orthorhombic AlCu₂F₆ in Pnnm, no. 58 by r2SCAN -> electron m* (∥ c) 9.1 m_e
monoclinic ordered GeSe₀.₅S₀.₅ in P2₁/m, no. 11 by r2SCAN+rVV10 -> electron effective mass m_e* at 2° from c 0.22 m_e, electron effective mass at 2° from the normal to the bc plane 0.50 m_e, electron effective mass along [010] 0.80 m_e